Computed values

PBE+D3(BJ) predicts that a sheet of SnSTe has a work function of 5.1 eV.
DFT (PBE) predicts that Y substituting for Zr in ZrHfO4 (P-4m2) (12.5% Y) has a lattice constant a of 3.632 Å, a lattice constant c of 5.253 Å, a mean distance from the doped site to its 4 nearest neighbours of 2.243 Å and a change in volume per atom of 0.989 %.
DFT (r2SCAN) gives a vanadium-for-Nb substitution (site 2 of 3) in C₂NbSi (P3m1) (1 out of 9) a density of states within about 0.4 eV of the Fermi level of 0.339 states/eV per atom.
r2SCAN+D3(BJ) gives AlCl3 (C2/m) a computed band gap of 5.9 eV.